Computed values

Task: estimate the hybrid DFT (HSE06) result for the (110) surface of SnFeCu$_{2}$Se$_{4}$ (I$\bar{4}$2m) (terminated by FeSnSe$_{2}$ over Se, from the bulk band edges).
Answer: electron affinity 4.74 eV

Task: estimate the r2SCAN+U result for the (20$\bar{1}$) surface of FeCuAg$_{2}$F$_{7}$ (C2/c) (terminated by a half layer of F over F and F, from the bulk band edges).
Answer: electron affinity 5.08 eV